formula & space group & case & method & remark & result \\
\hline
VReSe4 & P-6m2 & on the lattice of WReSe4 & DFT-LDA & - & N(E) within ~0.2 eV of EF 0.946 states/eV per atom; largest on-site spin moment 0.000 Bohr magnetons \\
ordered Hf0.5Ti0.5Se2 & - & 2D sheet & PW91 & doubtful & N(E) within ~0.2 eV of EF 0.140 states/eV per atom \\